According to GGA-PBEsol, Al_Cd (next to 3 Se and 1 Te) in rhombohedral Cd4SSeTe2 (No. 160) (1 in 16) has a substitutional energy of 0.4 eV.